Calculated properties

PBEsol predicts that CaNiSi<sub>2</sub>(11-20) (P6<sub>3</sub>/mmc) (3.8-Å-thick slab) has a work function Φ of 4.0 eV.
PBEsol predicts that the (11-20) surface of Ti4RuAlN2 (P-6m2) (5.9 Å film) has a work function Φ of 3.5 eV.
PBEsol predicts that the (110) surface of Ag4SbSe4 (C2/m) (14.7 Å film) has a work function Φ of 5.2 eV.
HSE06 gives VIr<sub>2</sub>Zn(1 1 0) (P4/mmm) (3.9-Å-thick slab) a work function Φ of 4.9 eV.
vdW-DF2 gives Ca<sub>4</sub>Mg(1 1 0) (P-42<sub>1</sub>c) (19.9-Å-thick slab) a work function Φ of 2.9 eV.
PBEsol gives HfPd<sub>2</sub>Au(1 1 0) (P4/mmm) (4.8-Å-thick slab) a work function Φ of 4.5 eV.
MGGAC gives the (10-10) surface of Y2ZrZn3 (P-3m1) (8.4 Å film) a work function Φ of 3.2 eV.
r2SCAN predicts that the (001) surface of TiAl2 (I41/amd) (12.1 Å film) has a work function Φ of 4.3 eV.
r2SCAN+rVV10 gives MoNiB<sub>2</sub>(0 1 0) (P2<sub>1</sub>/m) (6.0-Å-thick slab) a work function Φ of 5.1 eV.
PBEsol predicts that a Br-on-Se substitution (next to 2 Ti and 1 Zr) in a sheet of HfZrTi<sub>2</sub>Se<sub>8</sub> (1 out of 32) has a work function Φ of 5.2 eV.
PBEsol gives the (101) surface of SrNi2Ge2 (I4/mmm) (15.3 Å film) a work function Φ of 4.4 eV.
SG4 predicts that the (100) surface of Pt2GeBi (Pbcm) (7.8 Å film) has a work function Φ of 4.1 eV.
PBEsol predicts that the (100) surface of Ni5Ge (C2/m) (14.7 Å film) has a work function Φ of 4.6 eV.
HSE06 gives MnCu<sub>2</sub>Ga(1 1 0) (Fm-3m) (8.3-Å-thick slab) a work function Φ of 4.4 eV.
r2SCAN predicts that the (110) surface of Ir2ZnGa (P4/mmm) (6.4 Å film) has a work function Φ of 5.0 eV.
HSE06 gives Ca<sub>2</sub>PdIn(1 1 0) (P4/mmm) (9.9-Å-thick slab) a work function Φ of 3.0 eV.